In-Ga-Zn oxide (amorphous, 1:3:6 metal atomic ratio), O atom (bonded to 1 Ga and 3 Zn; 3.42 Å from the defect) at interstitial H (charge +1; as a hydroxyl; nearest metals Zn at 2.4 Å, Zn at 2.4 Å, Zn at 2.5 Å, Ga at 2.6 Å and Zn at 2.6 Å) by r²SCAN (remark: not checked against measurements; a learned potential made the glass; without the cell's charged background, about 0.2 eV higher per unit of positive charge; with the core hole its sign may differ) -> initial-state O 1s binding-energy shift (relative to its element's mean in the defect-free film) 0.30 eV, initial-state O 1s binding-energy shift (relative to the same atom without the defect) -0.15 eV
pristine AlN(10-10), ordered monolayer of the thiol C11H22S (R-SH → RS* + H*, R = undec-10-enyl, H* on a surface anion), molecules packed at 3.24 per nm², 1 to a cell by BEEF-vdW on rev-vdW-DF2 geometries (remark: not checked against measurements) -> reaction energy per molecule (from the uncoated surface and the gas, negative if favourable) -3.50 eV
C11b-WSi2 (112)[1-10] STGB with interstitial F, 1 solute atom per 0.82 nm² by r²SCAN (remark: not checked against measurements; on the faces it's nearly two separate defects) -> Rice-Wang change in the work of separation per solute atom (negative if embrittling) (solute left where the cleavage finds it) -3.24 eV, change in the work of separation per area (solute left where the cleavage finds it) -0.63 J/m², free-surface segregation energy from an interstitial site in bulk WSi2 (negative if bound) (solute left where the cleavage finds it) -6.50 eV
In-Ga-Zn oxide (amorphous, 2:3:1 metal atomic ratio), O atom (bonded to 1 In, 1 Ga and 2 Zn; 3.45 Å from the defect) at an O vacancy with one H 4.2 Å away (charge -1; as H on metal; the missing O was bonded to 2 In and 2 Ga; the metals nearest to the vacant site are In at 1.6 Å, Zn at 1.8 Å, Ga at 1.9 Å, Ga at 3.1 Å and Ga at 3.6 Å) by r²SCAN (remark: such values missed their lab check; a learned potential made the glass; it may ionize in a larger cell; metals trap two of the electrons, and in HSE06 such forms are almost never as stable as charge +1) -> quadrupole coupling C_Q of ¹⁷O 2.88 MHz, field-gradient asymmetry η 0.30
bare MgO(100), ordered monolayer of the carboxylic acid C11H5F17O2 (R-COOH → RCOO* + H*, R = 1H,1H,2H,2H-perfluorodecyl, H* on a surface anion), 3.25 molecules per nm², 2 per cell by rev-vdW-DF2 (remark: not checked against measurements) -> reaction energy per molecule (from the uncoated surface and the gas, negative if favourable) -2.05 eV, reaction energy per area (from the uncoated surface and the gas, negative if favourable) -6.6 eV/nm²
baddeleyite (zirconium dioxide), Y–vacancy complex (Y_Zr–V_O), charge -1, on the O site with 3 Zr at 2.05 to 2.16 Å, atom: Y with 6 O at 2.16 to 2.38 Å, part of the defect by r2SCAN ΔSCF (remark: such values missed their lab check, which had only other elements) -> core-level Y 3d binding-energy shift (relative to Y on Zr's site at charge -1) -0.24 eV, initial-state part of the Y 3d shift (relative to Y on Zr's site at charge -1) 0.21 eV, final-state (screening) part of the Y 3d shift (relative to Y on Zr's site at charge -1) -0.45 eV
step Ru(acac)2(CO)2* → Ru(CH3C(O)CHC(CH2)O)(acac)(CO)2* + H* on an Ru(10-15) slab carrying 5.9 preadsorbed CO per nm², 1.69 nm² cell, acac: acetylacetonate by harmonic transition-state theory on r2SCAN+rVV10//rev-vdW-DF2 (remark: the same calculation in rev-vdW-DF2 missed its lab check on clean surfaces' barriers; may be too fast, as any rise to the separated fragments isn't counted) -> log10 of the forward rate constant in s⁻¹ (200 °C) 6.4, log10 of the forward rate constant in s⁻¹ (300 °C) 7.4, log10 of the forward rate constant in s⁻¹ (400 °C) 8.1
Cl_Si at the CSL interface between B20-type CoSi(001) and Ru(0001), 1 solute per 0.96 nm², 5:15 surface unit cell match, twist angle 11.6°, Ru strain 2.5% and -1.4% by r²SCAN (remark: this method missed its lab check; an idealized interface, with no sites tried inside the Ru; r2SCAN probably overstates its magnetism; may not be fully relaxed; the host has moments that may be an artifact; the interface was relaxed in a higher electronic state; the conductor would break within itself first) -> Rice-Wang change in the work of separation per solute atom (negative if embrittling) (solute on the Ru fracture surface) -3.63 eV, change in the work of separation per area (solute on the Ru fracture surface) -0.61 J/m²